First-principles data

Rh in Fm-3m, no. 225, decohesion at a (111) layer of tellurium atoms substituting for rhodium, tellurium sheet concentration 4.0/nm², equivalent to 1 in every 4 primitive planar cells, neutral supercell, split at an interlayer distance of 2.19 Å / r²SCAN (remark: not checked against measurements) / change in rigid work of separation per Te atom relative to the pure crystal -1.84 eV / ideal cleavage strength (rigid separation) 25.6 GPa / relative shift of the maximum traction from the pure-crystal value -25.8 %